Relaxed structures from a DFT study of Cr on Si's site at the Si core of the Frank partial of vacancy type in SiC (P63mc)

They can include metastable forms and reference structures, such as a clean host or a free molecule. Learned potentials proposed many of the starting structures, and made any amorphous part.

The defect in the dipole's cell (C360CrSi359, net moment 4 μB), relaxed in r2SCAN:
720
Lattice="15.9459 -19.0004 0.0069 16.0182 19.0004 0.1043 0 0 12.3107" pbc="T T T"
Si 21.261 -10.886 0.046
C 15.933 -9.075 0.033
Si 19.471 -8.436 0.049
C 21.25 -8.997 0.053
Si 24.796 -8.042 0.067
C 14.195 -6.49 0.051
C 19.479 -6.547 0.07
Si 15.981 -5.931 0.067
Si 21.234 -5.867 0.073
C 16.032 -4.059 0.101
C 21.25 -4 0.09
C 10.71 -3.708 0.067
Si 17.796 -3.438 0.105
Si 12.55 -3.337 0.101
C 17.877 -1.563 0.14
Si 21.348 -0.922 0.125
C 8.988 2.862 0.12
C 19.476 3.43 0.136
Si 21.229 4.015 0.113
Si 16.027 4.059 0.145
C 10.686 5.602 0.116
Si 7.114 5.744 0.068
C 16.007 5.931 0.12
C 21.266 5.866 0.098
Si 12.455 6.374 0.118
Si 17.766 6.576 0.111
C 7.124 7.652 0.066
C 12.466 8.252 0.098
C 17.765 8.467 0.091
Si 10.657 8.679 0.088
Si 15.988 9.08 0.091
C 10.66 10.561 0.069
C 12.694 -1.511 0.182
Si 10.982 -0.872 0.233
Si 16.134 -0.935 0.153
C 16.125 0.931 0.181
C 21.212 0.91 0.211
Si 14.388 1.55 0.201
Si 19.493 1.561 0.173
C 14.291 3.409 0.158
Si 10.732 3.743 0.153
C 11.045 0.917 0.291
Si 9.224 1.022 0.398
Si 6.353 0.231 1.225
C 4.491 -0.357 1.35
C 7.999 -3.317 1.408
Si 4.456 -2.305 1.422
Si 0.784 0.323 1.435
C 25.2 0.455 1.355
C 16.777 -16.754 1.477
C 18.613 -14.201 1.524
C 13.222 -14.044 1.51
Si 15.021 -13.492 1.52
C 15.036 -11.573 1.547
C 9.722 -11.11 1.524
Si 13.278 -10.829 1.542
C 7.943 -8.388 1.506
Si 11.511 -8.15 1.543
C 6.164 -5.673 1.48
Si 7.97 -5.224 1.465
C 2.627 -2.901 1.451
Si 24.244 -1.103 1.514
Si 27.125 0.547 1.524
C 6.347 2.285 1.482
Si 2.659 2.877 1.474
Si 20.402 -13.519 1.55
C 20.398 -11.589 1.576
Si 18.604 -10.997 1.564
C 18.596 -9.096 1.583
C 13.262 -8.934 1.558
C 23.922 -8.749 1.604
Si 16.828 -8.458 1.579
Si 22.116 -8.306 1.597
C 16.845 -6.567 1.603
C 22.116 -6.436 1.61
C 11.519 -6.267 1.559
Si 18.61 -5.936 1.612
Si 13.339 -5.834 1.592
Si 23.863 -5.709 1.605
C 18.65 -4.061 1.638
C 13.399 -3.984 1.636
C 23.842 -3.885 1.602
Si 15.184 -3.419 1.646
Si 20.401 -3.403 1.637
Si 9.818 -3.012 1.609
Si 25.499 -2.982 1.594
C 29.107 -2.934 1.579
C 30.889 -0.307 1.552
C 27.345 2.514 1.583
Si 29.169 3.02 1.591
Si 8.036 3.305 1.633
Si 23.875 3.747 1.613
C 8.026 5.216 1.619
C 23.92 5.619 1.604
Si 25.74 5.984 1.616
Si 9.774 6.095 1.647
Si 20.411 6.515 1.641
C 9.794 7.979 1.63
Si 7.979 8.372 1.608
C 15.121 8.423 1.635
C 20.414 8.395 1.624
Si 23.991 8.721 1.615
Si 13.326 8.941 1.632
Si 18.653 9.081 1.626
C 13.317 10.84 1.612
C 18.639 10.978 1.609
Si 11.509 11.297 1.606
Si 22.201 11.416 1.606
Si 16.856 11.635 1.607
C 11.495 13.211 1.594
C 16.84 13.556 1.589
Si 13.216 14.089 1.589
Si 18.637 14.175 1.581
Si 14.969 16.755 1.565
C 15.281 -1.553 1.691
C 20.501 -1.539 1.673
Si 13.552 -0.916 1.719
Si 18.736 -0.935 1.682
C 18.697 0.933 1.728
Si 16.955 1.565 1.72
Si 22.014 1.574 1.713
C 11.678 3.32 1.704
C 16.892 3.44 1.688
C 22.055 3.386 1.655
Si 13.408 3.989 1.693
Si 18.634 4.064 1.677
C 13.369 5.84 1.661
C 18.637 5.937 1.653
Si 15.122 6.537 1.656
C 9.952 -1.181 1.801
C 13.57 0.926 1.752
Si 11.829 1.505 1.805
C 8.765 -0.07 2.045
C 7.283 -0.559 2.611
Si 7.18 -2.51 2.902
Si 3.563 0.306 2.923
C 14.034 -16.694 3.017
Si 15.866 -16.1 3.022
Si 8.845 -7.85 3.044
C 8.832 -5.95 3.022
Si 5.312 -4.946 3.011
C 5.345 -3.002 2.972
C 1.716 -0.325 2.962
C 3.583 2.237 3.004
Si 5.401 2.907 3.029
C 15.908 -14.174 3.053
Si 17.707 -13.557 3.066
Si 12.362 -13.316 3.053
C 17.713 -11.637 3.096
C 12.373 -11.395 3.075
Si 15.937 -10.971 3.09
Si 21.261 -10.886 3.123
Si 10.63 -10.577 3.065
C 15.934 -9.074 3.11
C 21.25 -8.997 3.131
C 10.596 -8.682 3.074
Si 14.175 -8.369 3.103
Si 19.472 -8.433 3.127
Si 24.796 -8.042 3.143
C 14.196 -6.489 3.128
C 19.484 -6.542 3.148
C 24.798 -6.17 3.141
Si 15.982 -5.93 3.145
Si 10.66 -5.573 3.097
Si 26.521 -5.271 3.139
C 10.71 -3.709 3.145
Si 23.009 -3.301 3.143
C 26.493 -3.339 3.133
Si 28.159 -2.327 3.114
C 23.204 -1.368 3.133
C 28.055 -0.273 3.068
Si 29.954 0.354 3.088
Cr 24.222 1.043 3.086
C 24.645 3.034 3.14
Si 26.484 3.265 3.134
C 5.379 4.87 3.082
C 26.581 5.217 3.149
Si 7.114 5.744 3.145
Si 23.077 6.323 3.149
C 7.124 7.652 3.144
C 10.66 10.562 3.146
C 21.302 10.848 3.147
Si 14.172 11.553 3.147
Si 19.537 11.588 3.144
C 14.146 13.494 3.13
C 19.527 13.508 3.124
Si 15.927 14.189 3.125
C 15.902 16.117 3.105
Si 17.726 16.751 3.092
Si 21.24 -5.861 3.151
C 16.034 -4.059 3.178
C 21.265 -3.986 3.169
Si 17.798 -3.437 3.182
Si 12.549 -3.337 3.179
C 17.88 -1.562 3.217
Si 16.137 -0.936 3.23
Si 21.385 -0.913 3.208
C 8.988 2.862 3.198
C 14.294 3.409 3.236
C 19.489 3.43 3.221
Si 10.732 3.744 3.231
Si 21.242 4.005 3.22
Si 16.03 4.059 3.224
C 10.686 5.603 3.194
C 16.008 5.931 3.198
C 21.272 5.858 3.182
Si 12.455 6.374 3.196
Si 17.767 6.575 3.19
C 23.074 8.201 3.152
C 12.465 8.252 3.175
C 17.766 8.466 3.169
Si 10.657 8.68 3.166
Si 21.321 8.958 3.159
Si 15.989 9.08 3.169
C 15.972 10.982 3.15
C 12.693 -1.512 3.259
Si 10.981 -0.872 3.311
C 16.131 0.93 3.261
C 21.335 0.931 3.306
Si 14.392 1.55 3.28
Si 19.548 1.57 3.263
C 11.044 0.917 3.369
Si 9.223 1.022 3.475
Si 6.353 0.231 4.303
C 4.491 -0.356 4.427
Si 7.969 -5.224 4.543
C 7.998 -3.317 4.486
C 2.627 -2.901 4.528
Si 4.455 -2.305 4.5
Si 0.787 0.324 4.512
C 16.779 -16.753 4.554
C 18.614 -14.2 4.601
C 13.228 -14.04 4.587
Si 15.025 -13.49 4.596
Si 20.402 -13.519 4.628
C 15.037 -11.571 4.623
C 9.726 -11.104 4.602
Si 18.604 -10.997 4.641
Si 13.279 -10.828 4.616
C 13.262 -8.934 4.634
C 7.943 -8.387 4.583
Si 11.511 -8.15 4.619
C 11.519 -6.267 4.636
C 6.164 -5.673 4.558
C 30.894 -0.306 4.63
C 25.394 0.37 4.621
Si 27.236 0.514 4.619
C 6.346 2.285 4.559
Si 2.66 2.877 4.552
Si 14.972 16.756 4.643
C 20.398 -11.589 4.654
C 18.597 -9.095 4.659
C 23.922 -8.748 4.681
Si 16.828 -8.457 4.656
Si 22.116 -8.306 4.675
C 16.846 -6.566 4.68
C 22.117 -6.437 4.688
Si 18.612 -5.935 4.69
Si 13.339 -5.834 4.669
Si 23.864 -5.712 4.681
C 18.653 -4.059 4.714
C 13.399 -3.984 4.713
C 23.847 -3.89 4.681
Si 15.184 -3.419 4.722
Si 20.405 -3.398 4.714
Si 9.817 -3.012 4.687
Si 25.51 -3.001 4.681
C 29.111 -2.935 4.656
C 20.511 -1.532 4.743
Si 24.284 -1.117 4.691
C 27.369 2.511 4.663
Si 29.182 3.025 4.666
Si 8.036 3.305 4.711
Si 23.876 3.788 4.662
C 8.026 5.216 4.697
C 23.925 5.644 4.685
C 13.369 5.84 4.739
C 18.639 5.935 4.732
Si 25.746 5.993 4.686
Si 9.774 6.095 4.724
Si 15.122 6.537 4.733
Si 20.413 6.514 4.722
C 9.794 7.979 4.707
Si 7.979 8.372 4.685
C 15.121 8.423 4.712
C 20.415 8.395 4.701
Si 23.992 8.722 4.692
Si 13.326 8.941 4.71
Si 18.653 9.081 4.704
C 13.317 10.84 4.689
C 18.64 10.978 4.687
Si 11.509 11.297 4.683
Si 22.201 11.417 4.683
Si 16.856 11.635 4.685
C 11.495 13.213 4.672
C 16.84 13.557 4.667
Si 13.217 14.089 4.666
Si 18.637 14.175 4.659
C 15.281 -1.554 4.766
Si 13.552 -0.917 4.796
Si 18.745 -0.936 4.755
C 13.571 0.925 4.827
C 18.726 0.931 4.799
Si 16.972 1.565 4.792
C 11.679 3.32 4.781
C 16.897 3.44 4.765
C 22.079 3.374 4.764
Si 13.408 3.989 4.77
Si 18.64 4.061 4.762
C 9.951 -1.181 4.879
Si 11.829 1.505 4.882
Si 22.193 1.538 4.903
C 8.765 -0.07 5.123
C 7.282 -0.559 5.689
C 5.345 -3.002 6.049
Si 7.18 -2.509 5.98
C 1.717 -0.324 6.041
Si 3.564 0.306 6.001
Si 24.582 1.262 5.978
C 14.042 -16.692 6.096
Si 15.871 -16.098 6.1
C 15.91 -14.172 6.13
Si 17.709 -13.556 6.144
Si 12.377 -13.301 6.129
Si 10.633 -10.572 6.142
Si 8.845 -7.849 6.121
C 8.832 -5.949 6.099
Si 5.312 -4.946 6.089
C 3.584 2.237 6.082
Si 5.401 2.908 6.107
C 17.714 -11.636 6.173
C 12.379 -11.387 6.153
Si 15.938 -10.97 6.167
Si 21.261 -10.886 6.201
C 15.934 -9.074 6.187
C 21.25 -8.997 6.208
C 10.597 -8.679 6.152
Si 14.176 -8.368 6.18
Si 19.471 -8.435 6.205
Si 24.796 -8.042 6.221
C 14.196 -6.489 6.205
C 19.481 -6.545 6.226
C 24.799 -6.17 6.219
Si 15.982 -5.93 6.222
Si 21.236 -5.865 6.229
Si 10.66 -5.573 6.174
Si 26.524 -5.271 6.221
C 21.256 -3.997 6.246
C 10.71 -3.708 6.222
Si 22.997 -3.318 6.223
C 26.502 -3.342 6.219
Si 28.172 -2.332 6.197
C 23.167 -1.424 6.211
C 28.105 -0.276 6.166
Si 29.976 0.353 6.178
C 24.689 3.087 6.202
Si 26.549 3.32 6.205
C 5.38 4.871 6.16
C 26.595 5.243 6.225
Si 7.114 5.744 6.223
Si 23.072 6.332 6.226
C 7.124 7.652 6.222
C 23.073 8.207 6.231
C 17.765 8.466 6.246
Si 10.657 8.68 6.244
Si 21.32 8.96 6.237
Si 15.989 9.08 6.247
C 10.661 10.562 6.224
C 21.302 10.85 6.224
C 15.972 10.982 6.228
Si 14.172 11.553 6.225
Si 19.537 11.589 6.222
C 14.146 13.493 6.208
C 19.527 13.509 6.202
Si 15.927 14.189 6.203
C 15.903 16.117 6.184
Si 17.727 16.752 6.17
C 16.034 -4.059 6.255
Si 17.798 -3.437 6.258
Si 12.549 -3.338 6.256
C 17.881 -1.562 6.289
C 12.693 -1.512 6.336
Si 16.138 -0.936 6.304
Si 21.377 -0.911 6.294
C 16.136 0.93 6.33
C 8.987 2.862 6.275
C 14.294 3.409 6.313
C 19.491 3.426 6.303
Si 10.731 3.744 6.308
Si 21.245 4 6.299
Si 16.03 4.058 6.301
C 10.686 5.603 6.271
C 16.008 5.931 6.274
C 21.271 5.858 6.263
Si 12.454 6.374 6.273
Si 17.767 6.575 6.267
C 12.465 8.252 6.253
Si 10.981 -0.872 6.388
C 11.044 0.917 6.445
C 21.316 0.922 6.414
Si 14.394 1.55 6.353
Si 19.563 1.558 6.353
Si 9.223 1.022 6.553
Si 6.353 0.231 7.381
C 4.491 -0.356 7.506
C 16.781 -16.753 7.634
C 6.164 -5.672 7.635
Si 7.97 -5.223 7.62
C 7.999 -3.317 7.564
C 2.627 -2.9 7.607
Si 4.456 -2.305 7.578
Si 0.791 0.324 7.594
C 25.272 0.457 7.583
C 6.347 2.285 7.637
Si 2.661 2.878 7.63
C 18.614 -14.2 7.679
C 13.23 -14.038 7.665
Si 15.028 -13.489 7.674
Si 20.402 -13.519 7.706
C 15.039 -11.57 7.701
C 20.398 -11.589 7.731
C 9.727 -11.098 7.679
Si 18.604 -10.997 7.719
Si 13.282 -10.824 7.695
C 18.596 -9.096 7.737
C 13.263 -8.931 7.712
Si 16.827 -8.458 7.733
C 7.943 -8.384 7.661
Si 11.511 -8.149 7.697
C 11.519 -6.266 7.714
Si 13.339 -5.833 7.747
C 29.114 -2.937 7.739
Si 24.236 -1.103 7.726
C 30.904 -0.307 7.715
Si 27.204 0.526 7.673
C 27.366 2.519 7.738
Si 29.188 3.025 7.744
C 16.84 13.557 7.745
Si 13.218 14.087 7.746
Si 18.637 14.176 7.737
Si 14.975 16.755 7.724
C 23.923 -8.749 7.759
Si 22.116 -8.307 7.752
C 16.844 -6.567 7.758
C 22.117 -6.438 7.765
Si 18.609 -5.937 7.767
Si 23.866 -5.714 7.76
C 18.648 -4.062 7.792
C 13.399 -3.984 7.79
C 23.847 -3.894 7.76
Si 15.183 -3.419 7.799
Si 20.399 -3.403 7.791
Si 9.818 -3.012 7.765
Si 25.501 -2.979 7.757
C 15.28 -1.554 7.841
C 20.496 -1.54 7.822
Si 18.737 -0.936 7.833
Si 8.036 3.305 7.788
C 16.893 3.44 7.842
C 22.088 3.364 7.84
Si 23.876 3.803 7.752
Si 13.407 3.989 7.846
Si 18.637 4.06 7.836
C 8.026 5.216 7.775
C 23.928 5.649 7.756
C 13.369 5.84 7.815
C 18.637 5.935 7.809
Si 25.75 6.003 7.767
Si 9.774 6.095 7.802
Si 15.122 6.537 7.81
Si 20.411 6.515 7.797
C 9.794 7.979 7.785
Si 7.979 8.372 7.763
C 15.121 8.423 7.789
C 20.414 8.396 7.779
Si 23.992 8.726 7.77
Si 13.327 8.941 7.787
Si 18.652 9.082 7.781
C 13.318 10.84 7.767
C 18.639 10.979 7.764
Si 11.509 11.296 7.762
Si 22.201 11.418 7.761
Si 16.856 11.635 7.763
C 11.496 13.21 7.753
Si 13.552 -0.917 7.871
C 13.57 0.925 7.901
C 18.705 0.93 7.875
Si 16.963 1.564 7.868
C 11.678 3.319 7.858
C 9.952 -1.181 7.957
Si 11.829 1.505 7.957
Si 22.178 1.52 8.018
C 8.765 -0.07 8.2
C 7.283 -0.559 8.766
Si 24.475 1.282 9.043
C 5.345 -3.002 9.127
Si 7.18 -2.509 9.058
C 1.719 -0.324 9.121
Si 3.564 0.306 9.08
C 14.038 -16.693 9.175
Si 15.87 -16.098 9.179
C 15.909 -14.173 9.209
Si 17.708 -13.557 9.222
Si 12.378 -13.298 9.208
C 12.38 -11.384 9.231
Si 15.938 -10.971 9.246
Si 10.634 -10.57 9.221
C 10.598 -8.678 9.23
Si 8.845 -7.849 9.2
C 8.832 -5.949 9.178
Si 5.312 -4.945 9.167
C 28.064 -0.273 9.229
Si 29.962 0.355 9.25
C 3.584 2.237 9.161
Si 5.401 2.908 9.185
C 5.38 4.871 9.238
Si 17.727 16.751 9.249
C 17.714 -11.637 9.251
Si 21.261 -10.887 9.279
C 15.933 -9.074 9.266
C 21.25 -8.997 9.286
Si 14.175 -8.368 9.259
Si 19.471 -8.436 9.282
Si 24.797 -8.044 9.3
C 14.195 -6.489 9.284
C 19.48 -6.547 9.303
C 24.799 -6.173 9.298
Si 15.981 -5.931 9.3
Si 21.235 -5.867 9.306
Si 10.661 -5.573 9.252
Si 26.521 -5.27 9.297
C 16.031 -4.06 9.333
C 21.253 -4 9.323
C 10.711 -3.708 9.3
Si 17.794 -3.438 9.335
Si 12.55 -3.337 9.334
Si 22.992 -3.318 9.297
C 26.494 -3.34 9.294
Si 28.16 -2.334 9.272
C 23.153 -1.421 9.278
C 24.693 3.101 9.272
Si 26.541 3.325 9.285
C 26.597 5.248 9.302
C 10.686 5.602 9.349
Si 7.114 5.744 9.301
C 21.27 5.858 9.337
Si 23.071 6.333 9.303
Si 17.765 6.576 9.343
C 7.124 7.652 9.299
C 23.073 8.208 9.307
C 12.466 8.251 9.33
C 17.765 8.467 9.323
Si 10.657 8.679 9.321
Si 21.319 8.962 9.313
Si 15.988 9.08 9.324
C 10.661 10.56 9.302
C 21.302 10.851 9.302
C 15.972 10.982 9.306
Si 14.172 11.552 9.303
Si 19.536 11.59 9.3
C 14.146 13.493 9.287
C 19.527 13.509 9.28
Si 15.928 14.189 9.282
C 15.904 16.117 9.264
C 17.873 -1.564 9.366
C 12.695 -1.511 9.414
Si 16.133 -0.935 9.381
Si 21.357 -0.913 9.37
C 16.123 0.93 9.405
Si 14.387 1.55 9.429
Si 19.531 1.556 9.428
C 8.988 2.862 9.353
C 14.29 3.409 9.39
C 19.485 3.426 9.377
Si 10.732 3.743 9.385
Si 21.242 3.998 9.369
Si 16.026 4.059 9.376
C 16.006 5.931 9.352
Si 12.455 6.373 9.351
Si 10.983 -0.872 9.465
C 11.045 0.917 9.523
C 21.261 0.916 9.497
Si 9.224 1.022 9.63
Si 6.354 0.231 10.459
C 7.999 -3.317 10.641
C 4.492 -0.356 10.584
C 25.248 0.464 10.617
C 16.777 -16.753 10.712
C 13.227 -14.039 10.742
C 7.943 -8.386 10.739
C 6.164 -5.672 10.713
Si 7.97 -5.223 10.698
C 2.627 -2.901 10.685
Si 4.456 -2.305 10.656
Si 0.784 0.324 10.67
Si 27.176 0.528 10.745
C 6.347 2.285 10.715
Si 2.659 2.877 10.708
C 18.613 -14.201 10.757
Si 15.025 -13.49 10.752
Si 20.402 -13.519 10.784
C 15.038 -11.571 10.779
C 20.398 -11.589 10.809
C 9.727 -11.099 10.756
Si 18.604 -10.998 10.797
Si 13.281 -10.825 10.774
C 18.596 -9.097 10.815
C 13.263 -8.932 10.791
C 23.922 -8.749 10.837
Si 16.827 -8.458 10.812
Si 22.116 -8.307 10.83
Si 11.511 -8.149 10.776
C 16.843 -6.568 10.836
C 22.116 -6.438 10.843
C 11.519 -6.266 10.792
Si 18.608 -5.938 10.845
Si 13.339 -5.834 10.825
Si 23.865 -5.713 10.837
C 23.843 -3.893 10.835
Si 9.818 -3.012 10.842
Si 25.496 -2.976 10.833
C 29.108 -2.933 10.815
Si 24.225 -1.099 10.788
C 30.887 -0.307 10.791
C 27.358 2.519 10.814
Si 29.18 3.024 10.823
Si 23.872 3.805 10.826
C 23.926 5.65 10.832
Si 25.749 6.002 10.845
Si 7.979 8.372 10.841
Si 23.991 8.723 10.848
C 13.317 10.84 10.845
C 18.639 10.979 10.842
Si 11.509 11.296 10.839
Si 22.201 11.418 10.839
Si 16.856 11.635 10.841
C 11.495 13.211 10.829
C 16.84 13.556 10.823
Si 13.216 14.088 10.823
Si 18.638 14.175 10.815
Si 14.969 16.755 10.801
C 18.644 -4.064 10.869
C 13.399 -3.984 10.869
Si 15.184 -3.419 10.878
Si 20.394 -3.408 10.867
C 15.281 -1.553 10.922
C 20.482 -1.547 10.898
Si 18.725 -0.938 10.909
C 18.672 0.927 10.947
Si 16.943 1.565 10.944
Si 8.036 3.305 10.866
C 11.678 3.319 10.936
C 16.886 3.441 10.918
C 22.081 3.368 10.908
Si 13.407 3.989 10.925
Si 18.629 4.064 10.907
C 8.026 5.216 10.853
C 13.369 5.84 10.894
C 18.634 5.938 10.884
Si 9.774 6.095 10.88
Si 15.122 6.537 10.888
Si 20.408 6.519 10.87
C 9.794 7.979 10.863
C 15.121 8.423 10.867
C 20.413 8.398 10.855
Si 13.326 8.94 10.865
Si 18.652 9.082 10.858
C 9.952 -1.181 11.034
Si 13.552 -0.916 10.951
C 13.57 0.926 10.981
Si 11.829 1.505 11.037
Si 22.16 1.52 11.059
C 8.766 -0.07 11.278
C 7.283 -0.559 11.844
Si 7.181 -2.509 12.135
Si 24.471 1.273 12.113
Si 5.312 -4.946 12.245
C 5.346 -3.002 12.205
C 1.716 -0.325 12.197
Si 3.563 0.305 12.156
C 3.583 2.237 12.238
C 14.03 -16.694 12.253
Si 15.864 -16.1 12.257
C 15.907 -14.174 12.287
Si 17.707 -13.557 12.3
Si 12.373 -13.303 12.286
C 17.713 -11.638 12.329
C 12.378 -11.388 12.308
Si 15.937 -10.972 12.324
Si 10.631 -10.575 12.301
C 10.597 -8.681 12.309
Si 14.175 -8.369 12.337
Si 8.845 -7.85 12.278
C 8.832 -5.95 12.255
Si 10.661 -5.573 12.33
Si 28.152 -2.328 12.349
C 23.139 -1.425 12.344
C 28.034 -0.27 12.31
Si 29.945 0.355 12.329
Si 5.401 2.907 12.263
C 24.683 3.092 12.34
C 5.379 4.87 12.315
C 15.902 16.117 12.34
Si 17.726 16.751 12.326
C 24.797 -6.17 12.377
Si 26.521 -5.271 12.373
Si 22.987 -3.318 12.37
C 26.493 -3.344 12.367
Si 26.53 3.318 12.363
C 26.592 5.242 12.379
Si 23.073 6.324 12.386
C 23.074 8.202 12.386
Si 21.32 8.958 12.391
C 21.302 10.849 12.38
C 15.972 10.982 12.383
Si 14.172 11.553 12.38
Si 19.537 11.589 12.377
C 14.146 13.494 12.364
C 19.528 13.508 12.357
Si 15.927 14.189 12.358
